| Formula | Symmetry | Functional | Result |
|---|---|---|---|
| MnFeF4 | Pnc2 | r2SCAN+U | electron effective mass m_n* (density of states) 0.53 m_e; conduction-band effective DOS at 300 K 9.6e+18 per cm³; ΔE to next CB (same spin) 0.54 eV; hole mass 27 m_e; m_dh* 22 m_e; hole effective density of states (Nv) at 300 K 2.6e+21 per cm³ |
| Kurrol's salt (sodium metaphosphate) | P21/c | DFT-r2SCAN | electron effective mass m_n* (density of states) 0.53 m_e; conduction-band effective DOS at 300 K 9.6e+18 per cm³; energy difference between the first and second conduction bands 1.10 eV; hole mass 23 m_e; m_dh* 15 m_e; hole effective density of states (Nv) at 300 K 1.5e+21 per cm³ |
| SiH4Te | Amm2 | r2SCAN+rVV10 | electron effective mass m_n* (density of states) 0.77 m_e; conduction-band effective DOS at 300 K 1.7e+19 per cm³; energy difference between the first and second conduction bands 1.32 eV; hole mass 1.3 m_e; m_dh* 1.4 m_e; hole effective density of states (Nv) at 300 K 4.3e+19 per cm³ |
| PbMg(CO3)2 | R-3 | DFT-r2SCAN | electron effective mass m_n* (density of states) 4.8 m_e; conduction-band effective DOS at 300 K 2.7e+20 per cm³; energy difference between the first and second conduction bands 0.77 eV; hole mass 4.3 m_e; m_dh* 16 m_e; hole effective density of states (Nv) at 300 K 1.6e+21 per cm³ |